First-principles data

We ran HSE06 on r2SCAN geometries on a Zn atom (neighbours O at 1.89, 1.92, 2.00 and 2.01 Å; nearest metal Ga at 2.73 Å; 2.33 Å from the defect) at interstitial H (charge 0; as H on metal; nearest metals Zn at 1.7 Å, Zn at 2.3 Å, Zn at 2.9 Å, Ga at 3.1 Å and In at 3.4 Å) in low-density amorphous InGaZnO4 (5.24 g/cm³) (remark: a learned potential made the glass; this form is never the stable one in HSE06) and found that its l = 0 component of the spin population in the atom's PAW augmentation sphere is -0.003 electrons, its p-orbital spin population in the atom's PAW sphere is -0.003 electrons and its d spin density integrated over the atom's PAW sphere is 0.005 electrons.